oxygen vacancy (V_O) close to the interface of indium-terminated InP(001) with Al<sub>2</sub>O<sub>3</sub>, 4.6 Å into the amorphous Al2O3 from interface 1, the upper cation-terminated (001) face of InP against Al2O3, at a site bonded to 3 Al
functional: DFT-HSE06
remark: one site in one model; one charge is only metastable; a charge may be bound only by the small cell; this method missed its lab check
(+1/0) charge transition level above the VBM of InP: 2.53 eV
E<sub>CBM</sub>(InP) − ε(+1/0): -1.21 eV
defect level (+1/0) above E<sub>V</sub> of a-Al<sub>2</sub>O<sub>3</sub>: 4.03 eV
trap depth below the conduction band of amorphous Al<sub>2</sub>O<sub>3</sub>, +1/0 transition: 1.40 eV